DFT results

| Crystal | Space group | Case | Theory | Remark | Result |
|---|---|---|---|---|---|
| sinoite (Si2N2O) | - | complex formed by F on the O site and F on the O site (F_O–F_O), ground-state structure at each charge state q | r2SCAN meta-GGA | the pair may not be bound; not checked against measurements | V_rel (q = -2, EF = VBM) -6.7 Å³; relaxation volume in charge state -2 with the Fermi level at the conduction band minimum -28.0 Å³; dE_f/dε_∥ ((001) biaxial strain, tension positive, charge state -2, EF = E_VBM) 216 meV/%; first derivative of the defect formation energy with respect to tensile strain, [100] uniaxial stress, q = -2, Fermi level pinned at the top of the valence band 153 meV/% |
| cubic BAs | F-43m | Si on B's site next to Si on B's site, in its lowest form at each charge | r2SCAN meta-GGA | the pair may not be bound; not checked against measurements | V_rel (q = +2, EF = VBM) 28.7 Å³; relaxation volume in charge state +2 with the Fermi level at the conduction band minimum 26.5 Å³; minimum dE_f/dε over defect orientations for biaxial tensile strain in the (001) plane, q = +2, EF at the VBM -392 meV/%; upper bound over defect orientations of the formation energy change per unit tensile biaxial strain in the (001) plane, charge +2, Fermi level at VBM -380 meV/%; strain derivative of the defect formation energy for uniaxial stress along [110] (tensile strain positive), charge state +2, EF at the VBM, minimum over defect orientations -195 meV/%; max ∂E_form/∂ε for [110] uniaxial stress, tension positive, maximum taken over orientations, charge state q = +2, εF = VBM -179 meV/% |
| 4H-SiC | - | complex formed by a native C interstitial and B on the Si site (C_i–B_Si), ground-state structure at each charge state q | DD-r²SCAN | not checked against measurements | V_rel (q = +1, EF = VBM) 2.1 Å³; relaxation volume in charge state +1 with the Fermi level at the conduction band minimum 2.6 Å³; dE_f/dε_∥ ((001) biaxial strain, tension positive, charge state +1, EF = E_VBM) -125 meV/%; strain derivative of the defect formation energy for uniaxial stress along [100] (tensile strain positive), charge state +1, EF at the VBM, minimum over defect orientations -113 meV/%; max ∂E_form/∂ε for [100] uniaxial stress, tension positive, maximum taken over orientations, charge state q = +1, εF = VBM 76 meV/% |
| rutile SnO2 | - | Pd on the Sn site (Pd_Sn), ground-state structure at each charge state q | DD-r²SCAN | not checked against measurements | relaxation volume in charge state 0 -4.5 Å³; dE_f/dε for biaxial strain in the (001) plane, tension positive, q = 0 80 meV/%; formation energy change per unit tensile strain under [100] uniaxial stress, defect charge 0 16 meV/% |
| zinc-blende GaAs | #216 | complex formed by antisite Ga on the As sublattice and B on the Ga site (Ga_As–B_Ga), ground-state structure at each charge state q | DD-r²SCAN | the spin is unsure | relaxation volume in charge state 0 -13.1 Å³; minimum dE_f/dε over defect orientations for biaxial tensile strain in the (001) plane, charge state 0 31 meV/%; upper bound over defect orientations of the formation energy change per unit tensile biaxial strain in the (001) plane, defect charge 0 90 meV/%; strain derivative of the defect formation energy for uniaxial stress along [110] (tensile strain positive), charge state 0, minimum over defect orientations 10 meV/%; strain derivative of the defect formation energy for uniaxial stress along [110] (tensile strain positive), charge state 0, maximum over defect orientations 75 meV/% |
| diamond-cubic Ge | #227 | complex formed by a monovacancy and a substitutional As atom (V_Ge–As_Ge), ground-state structure at each charge state q | r2SCAN meta-GGA | - | V_rel (q = -2, EF = VBM) -16.3 Å³; relaxation volume in charge state -2 with the Fermi level at the conduction band minimum -31.2 Å³; minimum dE_f/dε over defect orientations for biaxial tensile strain in the (001) plane, q = -2, EF at the VBM 75 meV/%; upper bound over defect orientations of the formation energy change per unit tensile biaxial strain in the (001) plane, charge -2, Fermi level at VBM 135 meV/%; strain derivative of the defect formation energy for uniaxial stress along [110] (tensile strain positive), charge state -2, EF at the VBM, minimum over defect orientations 15 meV/%; max ∂E_form/∂ε for [110] uniaxial stress, tension positive, maximum taken over orientations, charge state q = -2, εF = VBM 117 meV/% |
| hexagonal La2O3 | - | complex formed by Zr on the La site and F on the O site (Zr_La–F_O), ground-state structure at each charge state q | r2SCAN meta-GGA | not checked against measurements | V_rel (q = +2, EF = VBM) -2.6 Å³; relaxation volume in charge state +2 with the Fermi level at the conduction band minimum -2.0 Å³; dE_f/dε_∥ ((001) biaxial strain, tension positive, charge state +2, EF = E_VBM) 132 meV/%; strain derivative of the defect formation energy for uniaxial stress along [100] (tensile strain positive), charge state +2, EF at the VBM, minimum over defect orientations -8 meV/%; max ∂E_form/∂ε for [100] uniaxial stress, tension positive, maximum taken over orientations, charge state q = +2, εF = VBM 44 meV/% |
| theta-Al2O3 | - | complex formed by Si on the Al site and Ga on the Al site (Si_Al–Ga_Al), ground-state structure at each charge state q | HSE06 hybrid DFT | not checked against measurements | V_rel (q = +1, EF = VBM) 0.7 Å³; relaxation volume in charge state +1 with the Fermi level at the conduction band minimum 8.0 Å³; dE_f/dε_∥ ((001) biaxial strain, tension positive, charge state +1, EF = E_VBM) -25 meV/%; first derivative of the defect formation energy with respect to tensile strain, [100] uniaxial stress, q = +1, Fermi level pinned at the top of the valence band -16 meV/% |